Relaxed structures from a DFT study of interstitial Cl at the 1/2⟨111⟩ 71° mixed dislocation in Ta (Im-3m)

They can include metastable forms and reference structures, such as a clean host or a free molecule. Learned potentials proposed many of the starting structures, and made any amorphous part.

The defect in the dipole's cell (ClTa414), relaxed in PBEsol with the first 222 atoms held:
415
Lattice="30.8487 0 -0.4737 1.2608 27.9065 0.4453 0 0 8.5265" pbc="T T T"
Ta 18.21 3.347 -0.18
Ta 30.353 10.195 -0.191
Ta 22.396 5.496 -0.124
Ta 30.56 5.538 -0.113
Ta 26.447 7.771 -0.126
Ta 18.468 7.927 -0.065
Ta 22.48 10.155 -0.084
Ta 14.782 10.532 0.032
Ta 18.66 12.712 -0.027
Ta 14.874 15.332 0.028
Ta 7.152 10.682 0.148
Ta 10.999 13.112 0.087
Ta 7.092 15.407 0.147
Ta 3.541 8.005 0.234
Ta 10.897 8.396 0.165
Ta 3.28 12.8 0.208
Ta 4.018 3.467 0.433
Ta 8.194 5.916 0.442
Ta 8.321 1.388 0.553
Ta 12.544 3.618 0.685
Ta 25.112 5.465 0.83
Ta 16.938 5.655 0.817
Ta 29.119 7.811 0.797
Ta 25.105 10.104 0.831
Ta 21.11 7.844 0.857
Ta 17.312 10.373 0.935
Ta 13.34 8.198 1.018
Ta 13.573 13.009 0.996
Ta 13.613 17.757 0.997
Ta 9.647 20.142 1.04
Ta 13.698 22.417 1.038
Ta 9.606 24.735 1.019
Ta 6.077 8.172 1.098
Ta 9.707 10.812 1.052
Ta 5.829 12.969 1.112
Ta 9.69 15.467 1.05
Ta 13.751 26.983 1.077
Ta 2.086 10.318 1.183
Ta 2.459 5.63 1.303
Ta 6.875 3.611 1.431
Ta 11.108 1.388 1.567
Ta 15.388 3.482 1.689
Ta 11.217 5.923 1.664
Ta 27.736 10.117 1.745
Ta 27.831 5.48 1.782
Ta 19.676 5.563 1.765
Ta 23.771 7.785 1.788
Ta 19.88 10.25 1.843
Ta 15.867 8.04 1.885
Ta 8.526 8.387 1.937
Ta 16.119 12.861 1.906
Ta 8.203 26.988 1.936
Ta 12.26 10.707 1.957
Ta 8.401 13.1 2.016
Ta 12.291 15.434 1.957
Ta 8.356 17.796 2.011
Ta 12.322 20.127 1.968
Ta 8.263 22.433 1.974
Ta 12.353 24.729 1.994
Ta 4.626 10.489 2.079
Ta 0.925 7.888 2.187
Ta 1.184 3.33 2.306
Ta 5.258 5.752 2.266
Ta 5.515 1.293 2.397
Ta 9.711 3.66 2.478
Ta 13.907 1.295 2.568
Ta 18.21 3.347 2.662
Ta 22.396 5.496 2.718
Ta 30.56 5.538 2.73
Ta 14.147 5.773 2.69
Ta 26.447 7.771 2.716
Ta 30.353 10.195 2.651
Ta 18.468 7.927 2.778
Ta 22.48 10.155 2.758
Ta 18.66 12.712 2.816
Ta 14.782 10.532 2.874
Ta 10.998 13.112 2.929
Ta 14.874 15.332 2.871
Ta 10.988 17.809 2.925
Ta 14.983 20.069 2.899
Ta 10.982 22.448 2.926
Ta 6.848 24.683 2.892
Ta 10.978 27.022 2.926
Ta 10.897 8.396 3.007
Ta 7.152 10.682 2.99
Ta 7.092 15.407 2.989
Ta 6.974 20.103 2.959
Ta 15.106 24.668 2.965
Ta 3.541 8.005 3.076
Ta 3.28 12.8 3.051
Ta 4.018 3.467 3.275
Ta 8.194 5.916 3.284
Ta 8.321 1.388 3.396
Ta 12.544 3.618 3.527
Ta 29.119 7.81 3.639
Ta 25.112 5.465 3.672
Ta 16.938 5.655 3.659
Ta 21.11 7.844 3.699
Ta 25.105 10.104 3.673
Ta 17.312 10.373 3.777
Ta 13.573 13.009 3.838
Ta 13.613 17.757 3.839
Ta 6.078 8.172 3.94
Ta 13.341 8.199 3.86
Ta 9.707 10.812 3.894
Ta 9.69 15.466 3.893
Ta 9.647 20.142 3.882
Ta 13.698 22.417 3.88
Ta 9.606 24.735 3.861
Ta 13.751 26.983 3.919
Ta 2.086 10.318 4.026
Ta 5.829 12.969 3.954
Ta 2.459 5.63 4.145
Ta 6.875 3.611 4.273
Ta 11.108 1.388 4.409
Ta 15.388 3.482 4.531
Ta 11.216 5.923 4.506
Ta 27.831 5.48 4.624
Ta 19.676 5.563 4.607
Ta 23.771 7.785 4.63
Ta 27.736 10.117 4.587
Ta 15.867 8.04 4.727
Ta 19.88 10.25 4.685
Ta 16.119 12.861 4.748
Ta 8.527 8.387 4.779
Ta 12.26 10.707 4.799
Ta 12.291 15.434 4.799
Ta 12.322 20.127 4.81
Ta 8.263 22.433 4.816
Ta 12.353 24.729 4.836
Ta 8.203 26.988 4.778
Ta 4.626 10.489 4.921
Ta 8.401 13.1 4.858
Ta 8.356 17.796 4.853
Ta 0.925 7.888 5.029
Ta 1.184 3.33 5.148
Ta 5.258 5.752 5.108
Ta 5.515 1.293 5.239
Ta 9.711 3.66 5.32
Ta 13.907 1.295 5.41
Ta 18.21 3.347 5.504
Ta 14.147 5.773 5.532
Ta 30.353 10.195 5.493
Ta 22.396 5.496 5.561
Ta 30.56 5.538 5.572
Ta 26.447 7.771 5.558
Ta 18.468 7.927 5.62
Ta 22.48 10.155 5.601
Ta 14.782 10.532 5.716
Ta 18.66 12.712 5.658
Ta 14.874 15.332 5.713
Ta 14.984 20.069 5.741
Ta 6.848 24.683 5.734
Ta 10.897 8.396 5.849
Ta 7.152 10.682 5.833
Ta 10.999 13.113 5.771
Ta 7.092 15.407 5.831
Ta 10.988 17.809 5.767
Ta 6.974 20.103 5.801
Ta 10.982 22.448 5.768
Ta 15.106 24.668 5.807
Ta 10.978 27.022 5.768
Ta 3.541 8.005 5.918
Ta 3.28 12.8 5.893
Ta 4.018 3.467 6.117
Ta 8.194 5.916 6.127
Ta 8.321 1.388 6.238
Ta 12.544 3.618 6.369
Ta 25.112 5.465 6.514
Ta 16.938 5.655 6.501
Ta 21.11 7.843 6.541
Ta 29.119 7.811 6.482
Ta 25.105 10.104 6.515
Ta 17.312 10.373 6.619
Ta 13.341 8.198 6.702
Ta 9.707 10.812 6.736
Ta 13.573 13.009 6.68
Ta 9.69 15.467 6.735
Ta 13.613 17.757 6.681
Ta 9.647 20.142 6.724
Ta 13.698 22.417 6.722
Ta 9.606 24.735 6.703
Ta 6.077 8.172 6.782
Ta 5.829 12.969 6.796
Ta 13.751 26.983 6.761
Ta 2.086 10.318 6.868
Ta 2.459 5.63 6.987
Ta 6.875 3.611 7.115
Ta 11.108 1.388 7.251
Ta 11.217 5.923 7.347
Ta 15.388 3.482 7.373
Ta 19.676 5.563 7.45
Ta 27.736 10.117 7.43
Ta 27.831 5.48 7.467
Ta 23.771 7.785 7.473
Ta 19.88 10.25 7.527
Ta 15.867 8.04 7.57
Ta 8.527 8.387 7.621
Ta 12.26 10.707 7.641
Ta 16.119 12.861 7.591
Ta 12.291 15.434 7.642
Ta 8.203 26.988 7.62
Ta 8.401 13.1 7.7
Ta 8.356 17.796 7.695
Ta 12.322 20.127 7.653
Ta 8.263 22.433 7.659
Ta 12.353 24.729 7.678
Ta 4.626 10.49 7.763
Ta 0.925 7.888 7.871
Ta 1.184 3.33 7.99
Ta 5.258 5.752 7.95
Ta 5.515 1.293 8.081
Ta 9.712 3.66 8.162
Ta 13.907 1.295 8.252
Ta 14.147 5.772 8.374
Ta 10.988 17.809 8.61
Ta 6.974 20.103 8.643
Ta 14.983 20.069 8.584
Ta 10.982 22.448 8.611
Ta 6.848 24.683 8.577
Ta 15.106 24.668 8.65
Ta 10.978 27.022 8.611
Ta 22.357 0.917 -0.168
Ta 30.256 14.948 -0.205
Ta 26.485 3.172 -0.106
Ta 26.403 12.446 -0.135
Ta 22.517 14.889 -0.069
Ta 30.686 1.031 -0.04
Ta 19.095 22.266 0.108
Ta 23.47 24.315 0.242
Ta 19.335 26.776 0.204
Ta 27.757 26.491 0.367
Ta 28.565 22.018 0.499
Ta 16.724 1.173 0.713
Ta 25.114 0.872 0.822
Ta 20.994 3.244 0.789
Ta 29 12.508 0.765
Ta 25.096 14.789 0.834
Ta 28.939 17.248 0.757
Ta 25.108 19.416 0.803
Cl 26.26 21.629 0.789
Ta 29.238 3.23 0.864
Ta 21.217 12.573 0.892
Ta 17.427 15.191 0.948
Ta 21.289 17.364 0.908
Ta 1.322 24.498 0.941
Ta 17.598 19.972 0.989
Ta 5.557 22.374 1.029
Ta 5.421 26.906 0.952
Ta 5.747 17.709 1.1
Ta 1.764 19.889 1.122
Ta 21.779 22.146 1.068
Ta 17.851 24.587 1.098
Ta 1.962 15.105 1.17
Ta 22.169 26.626 1.19
Ta 26.374 24.164 1.284
Ta 2.683 1.17 1.412
Ta 30.595 26.63 1.353
Ta 31.088 22.171 1.526
Ta 19.554 1.038 1.691
Ta 27.689 14.821 1.737
Ta 31.473 17.417 1.659
Ta 27.873 0.913 1.818
Ta 23.742 3.177 1.76
Ta 23.804 12.471 1.804
Ta 23.811 17.161 1.831
Ta 27.582 19.543 1.774
Ta 19.967 15.041 1.861
Ta 16.204 17.655 1.92
Ta 20.175 19.861 1.91
Ta 4.099 24.611 1.92
Ta 4.348 20.009 2.035
Ta 16.4 22.349 1.991
Ta 0.726 12.635 2.145
Ta 4.516 15.27 2.077
Ta 20.624 24.467 2.078
Ta 16.528 26.896 2.066
Ta 24.405 21.986 2.241
Ta 24.993 26.497 2.174
Ta 29.276 24.315 2.308
Ta 30.258 14.949 2.636
Ta 30.041 19.759 2.605
Ta 22.354 0.921 2.672
Ta 26.483 3.171 2.736
Ta 26.406 12.446 2.706
Ta 26.394 17.123 2.7
Ta 30.683 1.029 2.801
Ta 22.518 14.888 2.776
Ta 18.766 17.527 2.839
Ta 22.683 19.676 2.804
Ta 2.597 26.787 2.813
Ta 2.866 22.293 2.929
Ta 3.165 17.58 3.032
Ta 19.098 22.265 2.951
Ta 19.336 26.773 3.046
Ta 23.451 24.343 3.105
Ta 27.753 26.495 3.192
Ta 28.162 22.026 3.416
Ta 16.724 1.172 3.556
Ta 20.994 3.243 3.63
Ta 29.002 12.509 3.607
Ta 28.94 17.246 3.595
Ta 25.152 19.478 3.638
Ta 25.114 0.866 3.666
Ta 29.238 3.228 3.707
Ta 21.218 12.573 3.735
Ta 25.099 14.794 3.676
Ta 17.429 15.192 3.79
Ta 21.299 17.37 3.755
Ta 17.605 19.977 3.834
Ta 1.292 24.495 3.79
Ta 5.419 26.907 3.794
Ta 5.744 17.71 3.943
Ta 21.843 22.15 3.924
Ta 5.556 22.374 3.874
Ta 17.85 24.583 3.939
Ta 1.958 15.111 4.012
Ta 1.728 19.899 3.967
Ta 22.171 26.632 4.036
Ta 26.373 24.208 4.111
Ta 30.578 26.631 4.189
Ta 2.681 1.167 4.254
Ta 30.953 22.178 4.346
Ta 19.553 1.039 4.534
Ta 31.465 17.423 4.497
Ta 23.743 3.179 4.602
Ta 23.803 12.473 4.646
Ta 27.686 14.82 4.578
Ta 27.553 19.536 4.619
Ta 27.878 0.921 4.66
Ta 19.972 15.045 4.703
Ta 23.821 17.187 4.672
Ta 16.206 17.655 4.762
Ta 20.198 19.862 4.752
Ta 16.403 22.349 4.834
Ta 4.093 24.603 4.766
Ta 4.514 15.271 4.919
Ta 4.335 20.014 4.876
Ta 20.647 24.462 4.921
Ta 16.528 26.896 4.908
Ta 0.727 12.635 4.987
Ta 24.807 21.984 4.965
Ta 24.99 26.503 5.025
Ta 29.268 24.302 5.146
Ta 30.022 19.762 5.441
Ta 22.354 0.927 5.516
Ta 26.404 12.447 5.547
Ta 30.256 14.946 5.476
Ta 26.38 17.115 5.546
Ta 30.686 1.034 5.641
Ta 26.484 3.174 5.578
Ta 22.522 14.894 5.619
Ta 22.734 19.719 5.65
Ta 18.77 17.53 5.68
Ta 2.586 26.778 5.652
Ta 2.837 22.289 5.77
Ta 19.108 22.264 5.786
Ta 3.161 17.585 5.872
Ta 23.497 24.305 5.923
Ta 19.342 26.773 5.89
Ta 27.767 26.507 6.041
Ta 28.036 22.008 6.156
Ta 16.727 1.17 6.397
Ta 29 12.506 6.449
Ta 28.939 17.236 6.427
Ta 25.114 0.866 6.51
Ta 20.995 3.242 6.473
Ta 25.097 14.793 6.517
Ta 25.187 19.496 6.479
Ta 29.238 3.229 6.551
Ta 21.218 12.576 6.577
Ta 17.429 15.193 6.631
Ta 21.296 17.37 6.591
Ta 1.298 24.48 6.629
Ta 5.419 26.906 6.635
Ta 17.606 19.978 6.672
Ta 21.811 22.154 6.745
Ta 5.551 22.374 6.714
Ta 5.745 17.709 6.783
Ta 1.737 19.896 6.803
Ta 17.855 24.584 6.781
Ta 1.958 15.111 6.855
Ta 26.388 24.217 6.932
Ta 22.181 26.631 6.876
Ta 30.599 26.638 7.029
Ta 2.683 1.169 7.094
Ta 30.975 22.173 7.164
Ta 31.469 17.419 7.339
Ta 19.557 1.035 7.376
Ta 23.745 3.176 7.445
Ta 27.686 14.816 7.421
Ta 27.612 19.497 7.448
Ta 27.876 0.913 7.505
Ta 23.802 12.472 7.488
Ta 19.97 15.043 7.546
Ta 23.817 17.193 7.505
Ta 16.207 17.656 7.603
Ta 20.189 19.861 7.591
Ta 4.103 24.606 7.607
Ta 4.344 20.011 7.715
Ta 24.503 21.996 7.687
Ta 16.4 22.349 7.675
Ta 16.527 26.897 7.749
Ta 0.726 12.636 7.829
Ta 4.515 15.27 7.76
Ta 20.645 24.473 7.76
Ta 24.998 26.485 7.868
Ta 29.319 24.357 7.955
Ta 30.085 19.716 8.285
Ta 26.375 17.107 8.387
Ta 18.764 17.523 8.524
Ta 22.689 19.703 8.478
Ta 2.598 26.783 8.498
Ta 2.859 22.29 8.6
Ta 3.168 17.579 8.714

The defect in the dipole's cell (ClTa414), relaxed in PBEsol with the first 210 atoms held:
415
Lattice="30.8487 0 -0.4737 1.2608 27.9065 0.4453 0 0 8.5265" pbc="T T T"
Ta 30.353 10.195 -0.191
Ta 30.56 5.538 -0.113
Ta 26.447 7.771 -0.126
Ta 18.468 7.927 -0.065
Ta 22.48 10.155 -0.084
Ta 14.782 10.532 0.032
Ta 18.66 12.712 -0.027
Ta 14.874 15.332 0.028
Ta 7.152 10.682 0.148
Ta 10.999 13.112 0.087
Ta 7.092 15.407 0.147
Ta 3.541 8.005 0.234
Ta 10.897 8.396 0.165
Ta 3.28 12.8 0.208
Ta 4.018 3.467 0.433
Ta 8.194 5.916 0.442
Ta 8.321 1.388 0.553
Ta 12.544 3.618 0.685
Ta 16.938 5.655 0.817
Ta 29.119 7.811 0.797
Ta 25.105 10.104 0.831
Ta 21.11 7.844 0.857
Ta 17.312 10.373 0.935
Ta 17.432 15.199 0.94
Ta 13.34 8.198 1.018
Ta 13.573 13.009 0.996
Ta 13.613 17.757 0.997
Ta 9.647 20.142 1.04
Ta 13.698 22.417 1.038
Ta 9.606 24.735 1.019
Ta 6.077 8.172 1.098
Ta 9.707 10.812 1.052
Ta 5.829 12.969 1.112
Ta 9.69 15.467 1.05
Ta 13.751 26.983 1.077
Ta 2.086 10.318 1.183
Ta 2.459 5.63 1.303
Ta 6.875 3.611 1.431
Ta 11.108 1.388 1.567
Ta 15.388 3.482 1.689
Ta 11.217 5.923 1.664
Ta 27.736 10.117 1.745
Ta 19.676 5.563 1.765
Ta 23.771 7.785 1.788
Ta 19.88 10.25 1.843
Ta 15.867 8.04 1.885
Ta 8.526 8.387 1.937
Ta 16.119 12.861 1.906
Ta 16.213 17.662 1.913
Ta 8.203 26.988 1.936
Ta 12.26 10.707 1.957
Ta 8.401 13.1 2.016
Ta 12.291 15.434 1.957
Ta 8.356 17.796 2.011
Ta 12.322 20.127 1.968
Ta 8.263 22.433 1.974
Ta 12.353 24.729 1.994
Ta 4.626 10.489 2.079
Ta 0.925 7.888 2.187
Ta 5.258 5.752 2.266
Ta 5.515 1.293 2.397
Ta 9.711 3.66 2.478
Ta 13.907 1.295 2.568
Ta 30.56 5.538 2.73
Ta 14.147 5.773 2.69
Ta 26.447 7.771 2.716
Ta 30.353 10.195 2.651
Ta 18.468 7.927 2.778
Ta 22.48 10.155 2.758
Ta 18.66 12.712 2.816
Ta 14.782 10.532 2.874
Ta 10.998 13.112 2.929
Ta 14.874 15.332 2.871
Ta 10.988 17.809 2.925
Ta 14.983 20.069 2.899
Ta 10.982 22.448 2.926
Ta 10.978 27.022 2.926
Ta 10.897 8.396 3.007
Ta 7.152 10.682 2.99
Ta 7.092 15.407 2.989
Ta 6.974 20.103 2.959
Ta 15.106 24.668 2.965
Ta 3.541 8.005 3.076
Ta 3.28 12.8 3.051
Ta 4.018 3.467 3.275
Ta 8.194 5.916 3.284
Ta 8.321 1.388 3.396
Ta 12.544 3.618 3.527
Ta 29.119 7.81 3.639
Ta 16.938 5.655 3.659
Ta 21.11 7.844 3.699
Ta 25.105 10.104 3.673
Ta 17.312 10.373 3.777
Ta 13.573 13.009 3.838
Ta 17.432 15.2 3.783
Ta 13.613 17.757 3.839
Ta 6.078 8.172 3.94
Ta 13.341 8.199 3.86
Ta 9.707 10.812 3.894
Ta 9.69 15.466 3.893
Ta 9.647 20.142 3.882
Ta 13.698 22.417 3.88
Ta 9.606 24.735 3.861
Ta 13.751 26.983 3.919
Ta 2.086 10.318 4.026
Ta 5.829 12.969 3.954
Ta 2.459 5.63 4.145
Ta 6.875 3.611 4.273
Ta 11.108 1.388 4.409
Ta 15.388 3.482 4.531
Ta 11.216 5.923 4.506
Ta 19.676 5.563 4.607
Ta 23.771 7.785 4.63
Ta 27.736 10.117 4.587
Ta 15.867 8.04 4.727
Ta 19.88 10.25 4.685
Ta 16.119 12.861 4.748
Ta 8.527 8.387 4.779
Ta 12.26 10.707 4.799
Ta 12.291 15.434 4.799
Ta 16.213 17.662 4.755
Ta 12.322 20.127 4.81
Ta 8.263 22.433 4.816
Ta 12.353 24.729 4.836
Ta 8.203 26.988 4.778
Ta 4.626 10.489 4.921
Ta 8.401 13.1 4.858
Ta 8.356 17.796 4.853
Ta 0.925 7.888 5.029
Ta 5.258 5.752 5.108
Ta 5.515 1.293 5.239
Ta 9.711 3.66 5.32
Ta 13.907 1.295 5.41
Ta 14.147 5.773 5.532
Ta 30.353 10.195 5.493
Ta 30.56 5.538 5.572
Ta 26.447 7.771 5.558
Ta 18.468 7.927 5.62
Ta 22.48 10.155 5.601
Ta 14.782 10.532 5.716
Ta 18.66 12.712 5.658
Ta 14.874 15.332 5.713
Ta 14.984 20.069 5.741
Ta 10.897 8.396 5.849
Ta 7.152 10.682 5.833
Ta 10.999 13.113 5.771
Ta 7.092 15.407 5.831
Ta 10.988 17.809 5.767
Ta 6.974 20.103 5.801
Ta 10.982 22.448 5.768
Ta 15.106 24.668 5.807
Ta 10.978 27.022 5.768
Ta 3.541 8.005 5.918
Ta 3.28 12.8 5.893
Ta 4.018 3.467 6.117
Ta 8.194 5.916 6.127
Ta 8.321 1.388 6.238
Ta 12.544 3.618 6.369
Ta 16.938 5.655 6.501
Ta 21.11 7.843 6.541
Ta 29.119 7.811 6.482
Ta 25.105 10.104 6.515
Ta 17.312 10.373 6.619
Ta 17.432 15.199 6.625
Ta 13.341 8.198 6.702
Ta 9.707 10.812 6.736
Ta 13.573 13.009 6.68
Ta 9.69 15.467 6.735
Ta 13.613 17.757 6.681
Ta 9.647 20.142 6.724
Ta 13.698 22.417 6.722
Ta 9.606 24.735 6.703
Ta 6.077 8.172 6.782
Ta 5.829 12.969 6.796
Ta 13.751 26.983 6.761
Ta 2.086 10.318 6.868
Ta 2.459 5.63 6.987
Ta 6.875 3.611 7.115
Ta 11.108 1.388 7.251
Ta 11.217 5.923 7.347
Ta 15.388 3.482 7.373
Ta 19.676 5.563 7.45
Ta 27.736 10.117 7.43
Ta 23.771 7.785 7.473
Ta 19.88 10.25 7.527
Ta 15.867 8.04 7.57
Ta 8.527 8.387 7.621
Ta 12.26 10.707 7.641
Ta 16.119 12.861 7.591
Ta 12.291 15.434 7.642
Ta 16.213 17.662 7.598
Ta 8.203 26.988 7.62
Ta 8.401 13.1 7.7
Ta 8.356 17.796 7.695
Ta 12.322 20.127 7.653
Ta 8.263 22.433 7.659
Ta 12.353 24.729 7.678
Ta 4.626 10.49 7.763
Ta 0.925 7.888 7.871
Ta 5.258 5.752 7.95
Ta 5.515 1.293 8.081
Ta 9.712 3.66 8.162
Ta 13.907 1.295 8.252
Ta 14.147 5.772 8.374
Ta 10.988 17.809 8.61
Ta 6.974 20.103 8.643
Ta 14.983 20.069 8.584
Ta 10.982 22.448 8.611
Ta 15.106 24.668 8.65
Ta 10.978 27.022 8.611
Ta 22.338 0.943 -0.183
Ta 18.209 3.354 -0.183
Ta 30.26 14.939 -0.197
Ta 26.486 3.178 -0.109
Ta 22.397 5.499 -0.126
Ta 26.4 12.443 -0.134
Ta 22.517 14.902 -0.075
Ta 26.375 17.092 -0.119
Ta 30.691 1.031 -0.041
Ta 19.092 22.264 0.081
Ta 23.467 24.32 0.178
Ta 19.334 26.777 0.192
Ta 27.78 26.564 0.326
Ta 28.132 22.001 0.501
Ta 16.723 1.175 0.705
Ta 25.109 0.893 0.815
Ta 20.991 3.25 0.784
Ta 25.113 5.466 0.826
Ta 29 12.501 0.769
Ta 25.089 14.789 0.836
Ta 28.938 17.218 0.769
Ta 25.199 19.509 0.766
Ta 29.242 3.232 0.863
Ta 21.217 12.578 0.887
Ta 21.305 17.375 0.892
Ta 17.606 19.975 0.98
Ta 21.734 22.147 1.011
Ta 5.55 22.375 1.035
Ta 1.289 24.467 0.97
Ta 5.418 26.903 0.954
Ta 5.745 17.712 1.102
Ta 1.731 19.9 1.148
Ta 26.283 24.358 1.116
Ta 17.849 24.586 1.088
Ta 1.963 15.107 1.178
Ta 22.15 26.645 1.164
Ta 2.682 1.169 1.413
Ta 30.602 26.629 1.356
Ta 30.953 22.155 1.534
Ta 19.542 1.044 1.681
Ta 27.689 14.799 1.745
Ta 31.473 17.409 1.677
Ta 27.882 0.918 1.816
Ta 23.744 3.185 1.754
Ta 27.831 5.481 1.78
Ta 23.799 12.473 1.804
Ta 23.825 17.2 1.812
Ta 19.97 15.044 1.855
Ta 27.596 19.462 1.863
Ta 20.187 19.858 1.889
Ta 4.102 24.603 1.934
Ta 4.342 20.013 2.042
Ta 24.32 21.957 1.961
Ta 16.396 22.348 1.987
Ta 0.728 12.631 2.148
Ta 4.517 15.273 2.08
Ta 20.622 24.473 2.055
Ta 16.526 26.897 2.061
Ta 24.951 26.538 2.167
Ta 1.181 3.334 2.304
Ta 29.343 24.353 2.325
Cl 26.57 22.39 2.444
Ta 30.266 14.932 2.647
Ta 30.083 19.685 2.644
Ta 22.343 0.932 2.661
Ta 26.486 3.176 2.73
Ta 18.209 3.354 2.66
Ta 22.397 5.497 2.717
Ta 26.401 12.441 2.709
Ta 26.387 17.08 2.717
Ta 30.691 1.032 2.805
Ta 22.515 14.898 2.768
Ta 18.774 17.532 2.83
Ta 22.708 19.688 2.777
Ta 2.598 26.78 2.818
Ta 2.853 22.288 2.935
Ta 19.097 22.261 2.937
Ta 6.864 24.688 2.897
Ta 3.17 17.582 3.043
Ta 19.331 26.774 3.034
Ta 23.433 24.336 3.054
Ta 27.763 26.497 3.185
Ta 16.723 1.173 3.549
Ta 25.118 0.879 3.647
Ta 20.99 3.247 3.626
Ta 29.002 12.499 3.612
Ta 28.949 17.212 3.62
Ta 25.17 19.468 3.601
Ta 28.559 21.903 3.571
Ta 29.239 3.229 3.703
Ta 25.111 5.463 3.67
Ta 21.217 12.578 3.73
Ta 25.092 14.788 3.679
Ta 21.308 17.373 3.737
Ta 17.608 19.976 3.825
Ta 1.318 24.495 3.808
Ta 5.421 26.906 3.797
Ta 5.747 17.711 3.946
Ta 21.834 22.141 3.882
Ta 5.562 22.376 3.876
Ta 17.849 24.581 3.93
Ta 1.966 15.104 4.022
Ta 1.758 19.883 3.994
Ta 22.158 26.631 4.011
Ta 26.405 24.24 4.115
Ta 30.598 26.63 4.2
Ta 2.681 1.169 4.258
Ta 31.099 22.158 4.423
Ta 19.547 1.039 4.526
Ta 31.478 17.41 4.527
Ta 23.743 3.18 4.596
Ta 27.83 5.479 4.622
Ta 23.8 12.474 4.646
Ta 27.692 14.797 4.589
Ta 27.885 0.922 4.655
Ta 19.973 15.047 4.698
Ta 23.831 17.198 4.663
Ta 27.554 19.493 4.687
Ta 20.207 19.864 4.734
Ta 16.404 22.347 4.828
Ta 4.101 24.607 4.775
Ta 4.518 15.27 4.924
Ta 4.347 20.011 4.885
Ta 24.714 21.972 4.921
Ta 20.646 24.45 4.893
Ta 16.529 26.894 4.904
Ta 0.73 12.632 4.992
Ta 24.972 26.53 5.005
Ta 1.18 3.334 5.147
Ta 29.273 24.306 5.181
Ta 22.346 0.931 5.506
Ta 18.211 3.351 5.502
Ta 30.263 14.938 5.489
Ta 30.028 19.749 5.48
Ta 30.688 1.028 5.643
Ta 26.487 3.175 5.572
Ta 22.398 5.496 5.558
Ta 26.402 12.442 5.552
Ta 22.521 14.902 5.611
Ta 26.39 17.083 5.558
Ta 22.747 19.726 5.626
Ta 18.78 17.536 5.673
Ta 6.859 24.689 5.739
Ta 2.592 26.779 5.663
Ta 2.864 22.288 5.796
Ta 19.114 22.258 5.769
Ta 3.169 17.582 5.888
Ta 23.505 24.288 5.874
Ta 19.343 26.765 5.877
Ta 27.758 26.508 6.017
Ta 28.022 21.974 6.261
Ta 16.725 1.171 6.39
Ta 25.206 19.497 6.432
Ta 25.115 0.882 6.493
Ta 20.991 3.246 6.467
Ta 29.242 3.23 6.546
Ta 25.113 5.465 6.511
Ta 29.001 12.503 6.454
Ta 25.093 14.79 6.521
Ta 28.942 17.222 6.462
Ta 21.217 12.579 6.572
Ta 21.315 17.38 6.579
Ta 5.417 26.905 6.64
Ta 17.616 19.98 6.665
Ta 21.861 22.153 6.713
Ta 5.558 22.378 6.72
Ta 1.28 24.479 6.657
Ta 5.745 17.712 6.79
Ta 1.723 19.896 6.84
Ta 17.856 24.579 6.769
Ta 22.175 26.623 6.849
Ta 1.962 15.11 6.864
Ta 26.368 24.229 6.899
Ta 30.577 26.62 7.039
Ta 2.678 1.165 7.099
Ta 30.918 22.172 7.239
Ta 19.545 1.042 7.366
Ta 23.741 3.188 7.437
Ta 27.688 14.804 7.432
Ta 31.461 17.421 7.361
Ta 27.887 0.926 7.495
Ta 27.83 5.48 7.464
Ta 23.799 12.476 7.488
Ta 19.974 15.049 7.54
Ta 23.828 17.202 7.498
Ta 27.552 19.519 7.559
Ta 20.217 19.866 7.572
Ta 4.093 24.601 7.622
Ta 4.332 20.019 7.728
Ta 24.712 21.981 7.682
Ta 16.399 22.348 7.67
Ta 20.651 24.464 7.735
Ta 16.529 26.895 7.744
Ta 0.729 12.634 7.833
Ta 4.515 15.274 7.766
Ta 24.978 26.524 7.842
Ta 1.181 3.333 7.989
Ta 29.25 24.304 8.014
Ta 30.031 19.742 8.323
Ta 18.776 17.532 8.512
Ta 22.745 19.731 8.469
Ta 2.587 26.77 8.502
Ta 2.83 22.288 8.631
Ta 6.858 24.687 8.581
Ta 3.159 17.589 8.727
